{"formula": "monoclinic hafnia", "case": "niobium-on-hafnium substitution adjacent to a sulfur-on-oxygen substitution, charge -1, spin 1, on the O site with 3 Hf at a mean 2.08 Å, about C1 symmetry, nucleus: Nb with 6 O at 2.16 to 2.25 Å and 1 S at 2.34 Å, part of the defect and with the most spin", "xc": "HSE06", "remark": "transition-metal guests' couplings missed their lab check; the orbital term is left out, and may be large", "dipolar ⁹³Nb hyperfine coupling T (A∥ = A_iso + 2T) [MHz]": 25.2}